When a Ga atom (bonded to 5 O at 1.89 to 1.98 Å) in amorphous In-Ga-Zn oxide (In:Ga:Zn = 2:3:1) (defect-free, quenched sample 8) is calculated with HSE06 on r2SCAN geometries (remark: such values missed their lab check; a learned potential made the glass), the ⁷¹Ga quadrupole coupling C_Q (eQV_zz/h) is 22.1 MHz.
When a Ga atom (bonded to 4 O; 3.85 Å from the defect) at an O vacancy with one H 2.3 Å away (charge +1; as H on metal; the missing O was bonded to 1 In, 1 Ga and 1 Zn; the metals nearest to the vacant site are In at 2.1 Å, Zn at 2.4 Å, Ga at 3.3 Å, In at 3.5 Å and Zn at 3.7 Å) in low-density amorphous InGaZnO₄ (5.24 g/cm³) is calculated with HSE06 on r2SCAN geometries (remark: such values missed their lab check; a learned potential made the glass; includes a lasting rearrangement of the glass), the ⁷¹Ga quadrupole coupling C_Q (eQV_zz/h) is -18.0 MHz.
We ran DFT-r2SCAN on a Ga atom (bonded to 4 O at 1.80 to 1.85 Å) in amorphous InGaZnO_x (In/Ga/Zn molar ratio 5/1/6) (defect-free, quenched sample 7) (remark: such values missed their lab check; a learned potential made the glass) and found that its ⁷¹Ga quadrupole coupling C_Q (eQV_zz/h) is -8.7 MHz and its asymmetry parameter of the nuclear quadrupole interaction is 0.74.
When a Ga atom (bonded to 4 O; 3.61 Å from the defect) at interstitial H (charge -1; as a hydroxyl; nearest metals In at 2.6 Å, In at 2.6 Å, Zn at 2.8 Å, In at 2.9 Å and Zn at 3.1 Å) in amorphous InGaZnO_x (In/Ga/Zn molar ratio 2/1/2) is calculated with HSE06 on r2SCAN geometries (remark: such values missed their lab check; a learned potential made the glass; it may ionize in a larger cell; metals trap two of the electrons, and in HSE06 such forms are almost never as stable as charge +1), the ⁷¹Ga quadrupole coupling C_Q (eQV_zz/h) is 30.4 MHz.